{"formula": "Ni3CoZr8", "sg": "P422, #89", "xc": "hybrid DFT (HSE06)", "E_form [eV atom⁻¹]": -0.21}